The etch step (*O)2Si(OH)2 + HF(g) + H2O(g) → (*O)2SiF(OH) + H2O(g) + H2O(g) (HF replacing OH, with H2O as the proton's relay) on hydroxylated α-quartz SiO2(0001) with 9.7 geminal silanols per nm² (in-plane supercell area: 1.44 nm2) was studied in RPBE//r2SCAN+rVV10 (remark: r2SCAN+rVV10 missed its lab check on barriers), where its activation energy from the adsorbed state equals 1.14 eV, its transition state energy with respect to the separated reactants equals 0.56 eV, its Ea,rev (from the adsorbed products) equals 1.16 eV and its largest cumulative energy rise from any state to a later one on the reaction and desorption pathway equals 1.14 eV.